Computed values

rhombohedral InBPSb (R3m) was studied in DFT (PBEsol), where its conduction-band effective mass equals 0.33 m_e.